DFT results

formula & space group & case & theory & result \\
\hline
(110)-oriented AgBaLiSiTe$_4$ surface & I-4 & - & r2SCAN+rVV10 & surface energy 0.5 J/m2 \\
KTlGa$_2$Te$_3$ (potassium thallium gallium telluride) & C2/m & (131) slab & r2SCAN+rVV10 & surface energy 0.3 J/m2 \\
Ge$_4$MgSn$_3$Te$_8$ & R3m & - & r2SCAN+rVV10 & bulk modulus 37 GPa \\
Cs$_2$Zn$_3$Se$_4$ (cesium zinc selenide) & Ibam & temperature: 900, bands: hse06, carriers: electrons, doping: 19 & AMSET without the carriers' screening of phonons (r2SCAN's bands fitted to HSE06's, with spin-orbit coupling) & Seebeck coefficient with 10¹⁹ electrons per cm³ at 900 K by AMSET -262 μV/K; peak power factor with electrons at 900 K by AMSET 3.1 μW/(cm K²); peak power factor with electrons at 900 K by AMSET along the best axis 3.3 μW/(cm K²); ratio of the best axis's peak power factor with electrons at 900 K by AMSET to the worst axis's at that doping 1.1; peak figure of merit with electrons at 900 K for an assumed lattice 0.23 \\